At the ωB97M(2)//PBE0-D3(BJ) level, the gas-phase reaction cyclo[C(CH3)CH2CH2CH2CH2CH] → cyclo[C(CH3)CHCH2CH2CH2CH] + H (remark: not checked against measurements) shows a reaction enthalpy at 298 K of 359.6 kJ/mol.